First-principles data

magnesium sulfide (F-43m)
functional: DFT (PBEsol)
G_VRH: 18.25 GPa
VRH Young's modulus: 49.59 GPa
elastic constant C11: 71.29 GPa
elastic constant C12: 52.03 GPa
elastic constant C44: 27.96 GPa

Ca-Co compound Ca4Co (Pm-3m)
functional: DFT (PBEsol)
lowest zone-centre optic mode frequency (negative when imaginary): 67.71 cm⁻¹

MnCr2SnO6 (manganese chromium tin oxide) (R3)
functional: rigid-ion Morse (force field)
remark: without LO-TO splitting
highest-frequency Γ mode without LO–TO splitting: 788 cm⁻¹

α-cadmium sulfate (Pmn21), at 4 GPa
functional: hybrid DFT (HSE06)
calculated min. direct gap: 5.846 eV

Au2GeSiS4 (Fmm2)
functional: DFT (PBEsol)
electron band mass: 0.45 m_0

strontium orthosilicate (Fddd)
functional: DFT (r2SCAN)
low-frequency dielectric constant: 8

Al2B3N4As (Imm2), on the lattice of Al2B3N4P
functional: hybrid DFT (HSE06)
calculated min. direct gap: 1.171 eV

Ti-Zr compound Ti3Zr (Cmmm)
functional: DFT (PBEsol)
mean atomic volume: 18 Å³/atom

TaTiHfNb3Si4 (Pm)
functional: DFT (r2SCAN)
ΔE_f: -0.8 eV per atom

Ge3Sn3Se2Te4 (C2/m)
functional: hybrid DFT (HSE06)
calculated min. direct gap: 0.355 eV
orientationally averaged effective hole mass (harmonic average): 0.049 m_0

ScMnPb (P63/mmc)
functional: vdW-DF
mean atomic volume: 22 Å³/atom

In2GaAl2Sb5 (indium gallium aluminum antimonide) (Imm2)
functional: DFT-LDA
lowest zone-centre optic mode frequency (negative when imaginary): 40.11 cm⁻¹

barium aluminum niobate (Fm-3m)
functional: MACE-MPA-0 (machine-learned potential)
remark: without LO-TO splitting
highest-frequency Γ mode without LO–TO splitting: 731 cm⁻¹

Al7P2As3Sb2 (R3m), -3% biaxial strain in the (10-10) plane
functional: DFT (r2SCAN)
lowest zone-centre optic mode frequency (negative when imaginary): 35.72 cm⁻¹

Al-Ti compound AlTi (Cmme)
functional: LAK
DOS within ~0.2 eV of E_F: 0.904 states/eV per atom
mean carrier speed at the Fermi energy: 2.635 10⁵ m/s

ScNbO4 (Pnc2)
functional: DFT (r2SCAN)
remark: doubtful
orientationally averaged effective hole mass (harmonic average): 3.152 m_0